Computed values

* monoclinic AlInO6Sc2 (#8): PBEsol formation energy -2.90 eV per atom